Task: estimate the transition-state theory on rev-vdW-DF2//r2SCAN+rVV10 result for the reaction O-H* + SiH3(nBu) → O-SiH2(nBu)* + H2 (SiH3(nBu) = butylsilane) on a-SiO2 with a surface OH coverage of 4.1 per nm² (A = 1.45 nm², P = 10 Pa) (remark: not checked against measurements; one patch of a glass that a learned potential made; the slab has a lower form).
Answer: log10 k_des (k_des in s⁻¹) for the gaseous product at 250 °C 12.4

Task: estimate the transition-state theory on r2SCAN+rVV10 result for the reaction C2H5O* + H* → EtOH at a full inhibitor layer of ethanol (bound by EtOH + OH* → C2H5O* + H2O; 5.9 per nm²) on a-HfO2 with a surface OH coverage of 6.7 per nm² (lateral cell area: 1.19 nm²) (remark: this method missed its lab check on layers' densities and losses; one patch of a glass that a learned potential made).
Answer: log10 k_des (k_des in s⁻¹) for the gaseous product at 250 °C 9.4

Q: What does transition-state theory on r2SCAN+rVV10 give for the reaction Ru(tmm)(CO)3 → Ru(tmm)(CO)2* + CO (Ru(tmm)(CO)3 = tricarbonyl(trimethylenemethane)ruthenium) at a full inhibitor layer of 2,2,6,6-tetramethyl-3,5-heptanedione (enol) (bound by Hthd + NH2* → C11H19O2* + NH3; 1.7 per nm²), less one molecule per cell, on a-Si3N4 slab terminated by NH2 (4.3 nm⁻²) and NH (4.3 nm⁻²) (A = 1.16 nm², P = 10 Pa) (remark: not checked against measurements; its edge-sharing tetrahedra may be unusually reactive; one patch of a glass that a learned potential made; the reference layer relaxed to a lower form; the slab has a lower form; with estimated vibrations)?
A: The log10 k_des (k_des in s⁻¹) for the gaseous product at 250 °C is 12.6 and the base-10 logarithm of the reactive sticking coefficient, 250 °C is -16.0.

Q: What does transition-state theory on r2SCAN+rVV10 give for the reaction C5H7O2* + H2 → Hacac + H* at a full inhibitor layer of acetylacetone (enol) (bound by Hacac + OH* → C5H7O2* + H2O; 3.0 per nm²) on m-ZrO2(-111) hydroxylated with 4.5 bridging OH nm⁻² (A = 1.33 nm², P = 10 Pa) (remark: this method missed its lab check on layers' densities and losses)?
A: The log10 k_des (k_des in s⁻¹) for the gaseous product at 250 °C is 12.2 and the base-10 logarithm of the reactive sticking coefficient, 250 °C is -24.3.

Task: estimate the transition-state theory on r2SCAN+rVV10 result for the reaction C6H11O* + H* → C6H12O at a full inhibitor layer of 3-hexyne (bound by hexyne + H* → C6H11*; 2.7 per nm²) on amorphous MoO3 slab with a surface OH density of 4.1 per nm², modeling the native oxide on molybdenum (lateral cell area: 1.46 nm²) (remark: this method missed its lab check on layers' densities and losses; one patch of a glass that a learned potential made; the reference surface relaxed to a lower form).
Answer: log10 k_des (k_des in s⁻¹) for the gaseous product at 250 °C 2.0

Task: estimate the transition-state theory on rev-vdW-DF2//r2SCAN+rVV10 result for the reaction Ge-H* + Ge2H6 → Ge-GeH2(GeH3)* + H2 on Si0.5Ge0.5(100)-(2×1), with one H on each dimer atom (1.22 nm² cell, gas at 10 Pa) (remark: not checked against measurements; one random arrangement of the alloy).
Answer: log10 k_des (k_des in s⁻¹) for the gaseous product at 250 °C 12.6

Task: estimate the transition-state theory on r2SCAN+rVV10 result for the reaction C6H17N2Si* + H2O → SiMe2(NMe2)2 + OH* at a full inhibitor layer of bis(dimethylamino)dimethylsilane (bound by SiMe2(NMe2)2 → SiC6H17N2* + ½ H2; 1.9 per nm²) on bare ruthenium(0001) (A = 1.57 nm², P = 10 Pa) (remark: this method missed its lab check on layers' densities and losses; the reference surface relaxed to a lower form).
Answer: log10 k_des (k_des in s⁻¹) for the gaseous product at 250 °C 11.0 and base-10 logarithm of the reactive sticking coefficient, 250 °C -6.5

Task: estimate the transition-state theory on optB88-vdW//r2SCAN+rVV10 result for the reaction N-H* + Ru(acac)2(CO)2 → N-Ru(acac)(CO)2* + Hacac (Ru(acac)2(CO)2 = bis(acetylacetonato)dicarbonylruthenium) on AlN(0001) surface terminated by NH2 on three quarters of the top Al and by NH3 on the remaining quarter (A = 1.00 nm², P = 10 Pa) (remark: not checked against measurements; the polar slab has an unscreened field).
Answer: log10 k_des (k_des in s⁻¹) for the gaseous product at 250 °C 12.1

Task: estimate the transition-state theory on r2SCAN+rVV10 result for the reaction C4H12NOSi* + H* → C4H13NOSi at a full inhibitor layer of bis(dimethylamino)dimethylsilane (bound by SiMe2(NMe2)2 + H* → SiC4H12N* + C2H7N; 1.8 per nm²) on amorphous Al2O3 with 7.2 OH per nm² (1.11 nm² cell) (remark: this method missed its lab check on layers' densities and losses; one patch of a glass that a learned potential made; the slab has a lower form).
Answer: log10 k_des (k_des in s⁻¹) for the gaseous product at 250 °C 6.5

Q: What does transition-state theory on rev-vdW-DF2//r2SCAN+rVV10 give for the reaction Si-H* + SiH3Me → Si-SiH2Me* + H2 (SiH3Me = methylsilane) on H-terminated Si(110) (one H per top-layer Si atom) (A = 1.25 nm², P = 10 Pa) (remark: not checked against measurements)?
A: The log10 k_des (k_des in s⁻¹) for the gaseous product at 250 °C is 11.5.

Task: estimate the transition-state theory on r2SCAN+rVV10 result for the reaction C2H5O* + H2O → EtOH + OH* at a full inhibitor layer of ethanol (bound by EtOH + OH* → C2H5O* + H2O; 4.1 per nm²) on amorphous TiO2 with 4.1 OH per nm² (1.46 nm² cell, gas at 10 Pa) (remark: this method missed its lab check on layers' densities and losses; one patch of a glass that a learned potential made).
Answer: log10 k_des (k_des in s⁻¹) for the gaseous product at 250 °C 11.7 and base-10 logarithm of the reactive sticking coefficient, 250 °C -3.4

Q: What does transition-state theory on r2SCAN+rVV10 give for the reaction C2H5* + H2O → C2H6 + OH* at a full inhibitor layer of iodoethane (bound by EtI → C2H5* + I*; 2.7 per nm²) on bare copper(111) (A = 1.48 nm², P = 10 Pa) (remark: this method missed its lab check on layers' densities and losses)?
A: The log10 k_des (k_des in s⁻¹) for the gaseous product at 250 °C is 11.4 and the base-10 logarithm of the reactive sticking coefficient, 250 °C is -7.1.

Task: estimate the transition-state theory on r2SCAN+rVV10 result for the reaction MoOCl4* + H2 → MoHOCl3* + HCl on amorphous Ta2O5 (OH density 4.7 nm⁻²) with MoCl5 dissociatively chemisorbed as MoCl4* and Cl* (the Mo atom having extracted one surface O in the relaxed product) (A = 1.27 nm², P = 10 Pa) (remark: not checked against measurements; one patch of a glass that a learned potential made; the precursor's own reaction is doubtful; the reference surface relaxed to a lower form; the slab has a lower form).
Answer: log10 k_des (k_des in s⁻¹) for the gaseous product at 250 °C 11.5 and base-10 logarithm of the reactive sticking coefficient, 250 °C -13.1

Task: estimate the transition-state theory on optB88-vdW//r2SCAN+rVV10 result for the reaction OH* + BuSH → SBu* + H2O (BuSH = butanethiol) on TiN(111) surface with a full O monolayer at bulk-continuation N sites, one in three O present as O-H (A = 0.93 nm², P = 10 Pa) (remark: not checked against measurements).
Answer: log10 k_des (k_des in s⁻¹) for the gaseous product at 250 °C 12.7

Task: estimate the transition-state theory on r2SCAN+rVV10 result for the reaction C6H6N* + H* → aniline at a full inhibitor layer of aniline (bound by aniline + OH* → C6H6N* + H2O; 4.3 per nm²) on amorphous InGaZnO4 with 6.9 OH per nm² (1.16 nm² cell) (remark: this method missed its lab check on layers' densities and losses; one patch of a glass that a learned potential made; the slab has a lower form).
Answer: log10 k_des (k_des in s⁻¹) for the gaseous product at 250 °C 10.7